Computed values

Q: What does r2SCAN give for O interstitial in amorphous In-Ga-Zn-O (In:Ga:Zn = 1:2:1) (at a site where it rests at charge 0 as a peroxide ion, with O bonded to Ga at 1.91 Å, Ga at 2.11 Å, and O bonded to Ga at 1.95 Å, Zn at 2.03 Å) (remark: a learned potential made the glass; not checked against measurements, and a related check on crystals missed; one site in one model; includes a lasting rearrangement of the glass)?
A: The transition level above valence band (0/-2) is 0.70 eV.